Computed values

formula & system & theory & remark & relative energy E$_{rel}$ with the polar configuration as reference [meV per 4-atom cell] \\
\hline
Janus monolayer PbGeSe$_{2}$ of SnS type with Ge–Se in the top sublayer and Pb–Se in the bottom sublayer & in a form with the polar displacement turned along the zigzag axis, on the polar form's lattice & r2SCAN+rVV10 & not checked against measurements & 152.73 \\
SnS-type PbSnSeTe monolayer in which Sn and Se sit on the upper side and Pb and Te on the lower side & in a form with no polar shift, on the polar form's lattice & LDA & not checked against measurements & 36.91 \\
SnS-type PbGeSSe monolayer in which Ge and Se sit on the upper side and Pb and S on the lower side & in a form that is relaxed from a start with the two planes slid opposite ways, and the metals close together between the chalcogens, on the polar form's lattice & PBEsol & not checked against measurements & 396.47 \\